Simulation summary

Q: What does r2SCAN+rVV10 give for tetragonal AgInSe2 (101) with a cubic TmMg (110) overlayer (remark: this method failed a lab check: work of separation)?
A: The interface separation energy is 2.19 J/m².

Q: What does r2SCAN+rVV10 give for cubic AgBr (110) with a perovskite LaLuO3 (100) overlayer?
A: The interface separation energy is 1.19 J/m², the shortest interatomic distance across the interface is 2.15 Å and the interfacial dipole energy is -0.86 eV.

Task: estimate the r2SCAN+rVV10 result for the Mo (100)/monolayer Bi2Te3 contact (remark: the sheet didn't stay whole).
Answer: unrelaxed W_sep 3.885 J/m², interlayer distance 1.803 Å, WF of the contact 3.906 eV and change in vacuum level upon adsorption of the 2D material 0.598 eV

Q: What does r2SCAN+rVV10 give for P63/mmc V2AlC(0001) on P21/m HfS3(001) (remark: this method failed a lab check: work of separation)?
A: The interface separation energy is 3.67 J/m².

Q: What does r2SCAN+rVV10 give for Sb (0001) in contact with anti-rutile-type Ti2N (111)?
A: The interfacial distance is 2.23 Å.

Task: estimate the r2SCAN result for the Ti3Mo–ZrO2 interface (remark: a learned potential made the glass).
Answer: work function Φ of the detached electrode 3.672 eV and rigid work of separation 4.285 J/m²

Q: What does r2SCAN give for In in place of Si at the interface of ZrSi2(010) on Si(001) (0.42×10¹⁴ per cm²) (remark: the contact is strongly strained; an idealized interface; this method failed its lab check)?
A: The segregation energy from bulk Si is -0.92 eV and the dopant energy at the interface relative to that in bulk ZrSi2 is 0.34 eV.

Task: estimate the r2SCAN+rVV10 with HSE06 band edges result for Pm-3m SrHg(111) on P3221 SiO2(10-10) (remark: this method failed a lab check: a barrier's change between two metals on one substrate).
Answer: φBn 3.00 eV and φBp 4.87 eV

Task: estimate the HSE06 + spin-orbit coupling result for InAs/AlP0.3125Sb0.6875 on InAs(001).
Answer: CBM of AlP0.3125Sb0.6875 relative to InAs 1.004 eV, VBM of InAs relative to AlP0.3125Sb0.6875 -0.114 eV, calculated band gap of InAs 0.300 eV and calculated band gap of AlP0.3125Sb0.6875 1.190 eV

Task: estimate the a dielectric-dependent hybrid + spin-orbit coupling result for the junction between La0.5Bi0.5ScO3 and PbSnO3, pseudomorphic on La0.5Bi0.5ScO3(001) (remark: this method failed a lab check: barrier for electrons).
Answer: CBM of PbSnO3 relative to La0.5Bi0.5ScO3 -0.936 eV

Task: estimate the r2SCAN with HSE06 band edges result for Ge (001) covered by LaPb3 (remark: this method failed its lab check).
Answer: φBn 0.20 eV and φBp 0.45 eV

Task: estimate the r2SCAN result for P in place of Ge or Si at the interface of Ge on Si(001) (0.84×10¹⁴ per cm²).
Answer: segregation energy from bulk Si 0.04 eV and segregation energy from bulk Ge -0.25 eV

Q: What does r2SCAN+rVV10 give for cubic Yb (100) with a tetragonal TiAl3 (001) overlayer?
A: The interface separation energy is 2.04 J/m² and the shortest interatomic distance across the interface is 3.21 Å.

Task: estimate the r2SCAN+rVV10 with HSE06 band edges result for tetragonal TiSb2 (110)/triclinic HfZrO4 (110) [baddeleyite (110)] (remark: this method failed a lab check: a barrier's change between two metals on one substrate).
Answer: φBn 1.31 eV and φBp 4.06 eV

Task: estimate the r2SCAN+rVV10 result for orthorhombic Sr3P4 (010) with a cubic YMg (110) overlayer.
Answer: shortest interatomic distance across the interface 2.59 Å and interfacial dipole energy 1.24 eV

Q: What does r2SCAN give for N-terminated diamond (001) covered by Au?
A: The γ_int is 4.67 J/m².

Task: estimate the r2SCAN+rVV10 result for tetragonal AgInS2 (110) with a trigonal Ta2C (0001) overlayer (remark: this method failed a lab check: work of separation).
Answer: interface separation energy 3.03 J/m²

Task: estimate the r2SCAN+rVV10 result for β-YSF (10-10) with a cubic YPd3 (100) overlayer.
Answer: shortest interatomic distance across the interface 2.36 Å and interfacial dipole energy 0.17 eV

Task: estimate the r2SCAN with HSE06 band edges result for the Os3W–SiO2 interface (remark: a learned potential made the glass; doubtful).
Answer: φBp 4.723 eV

Q: What does r2SCAN with HSE06 band edges give for Ga2AsP (001) covered by Pd (remark: this method failed a lab check: a barrier's change between two contacts on one III–V crystal; this method failed a lab check: a barrier's change between two nitrides or other such compounds on Si or Ge)?
A: The φBn is 1.22 eV and the φBp is 0.58 eV.

Q: What does r2SCAN give for Si(110)/SiO2 interface with interstitial Fe, abrupt model (2D concentration of 0.8×10¹⁴ atoms per cm²) (remark: a nearly equal site gives another shift; an idealized interface; this method failed its lab check)?
A: The segregation energy from bulk Si is 0.13 eV and the ΔV_dopant (electron energy, SiO2 − Si) is 0.03 eV.

Task: estimate the r2SCAN+rVV10 with HSE06 band edges result for PtSTe on PbI2 (remark: this method failed a lab check: barrier for holes).
Answer: VBM of PbI2 relative to PtSTe -1.820 eV

Task: estimate the r2SCAN+rVV10 with HSE06 band edges result for a SnSb2Te4/Sb2Te2Se heterobilayer.
Answer: CBM of SnSb2Te4 relative to Sb2Te2Se -0.075 eV

Task: estimate the r2SCAN+rVV10 with HSE06 band edges result for the monoclinic HfSe3 (001)/cubic PoO2 (110) interface.
Answer: VBM of HfSe3 relative to PoO2 -0.01 eV

Task: estimate the r2SCAN with hybrid band edges result for the GaScO3/InAs interface (remark: a learned potential made the glass; this method failed its lab check).
Answer: CBM of GaScO3 relative to InAs 2.528 eV and VBM of InAs relative to GaScO3 2.666 eV

Q: What does r2SCAN with hybrid band edges give for the In2O3/monolayer MoS2 interface (remark: a learned potential made the glass; this method failed its lab check)?
A: The CBM of In2O3 relative to MoS2 is -0.743 eV and the VBM of MoS2 relative to In2O3 is 1.008 eV.

Q: What does r2SCAN+rVV10 give for cubic ZnSe (110) with a rock-salt MgO (100) overlayer?
A: The interface separation energy is 0.28 J/m², the shortest interatomic distance across the interface is 2.95 Å and the interfacial dipole energy is -0.04 eV.

Q: What does r2SCAN with HSE06 band edges give for diamond (001) covered by La3In (remark: this method failed its lab check)?
A: The φBn is 4.42 eV and the φBp is 0.87 eV.

Q: What does r2SCAN+rVV10 give for rhombohedral KLaO2 (10-14) with a cubic SrMg (100) overlayer?
A: The shortest interatomic distance across the interface is 1.99 Å and the interfacial dipole energy is 2.38 eV.

Q: What does r2SCAN with HSE06 band edges give for AlP (110) covered by RuAl (remark: this method failed a lab check: a barrier's change between two contacts on one III–V crystal; this method failed a lab check: a barrier's change between two nitrides or other such compounds on Si or Ge)?
A: The φBn is 0.90 eV and the φBp is 1.36 eV.

Q: What does r2SCAN+rVV10 with HSE06 band edges give for TiSi2 (111) [Fddd]/hexagonal MoSe2 (0001) (remark: this method failed a lab check: a barrier's change between two metals on one substrate)?
A: The φBn is 0.59 eV and the φBp is 0.81 eV.

Q: What does r2SCAN+rVV10 give for Fm-3m Co(100) on Cmce Bi2TeO6(010)?
A: The shortest interatomic distance across the interface is 1.89 Å and the interfacial dipole energy is -0.89 eV.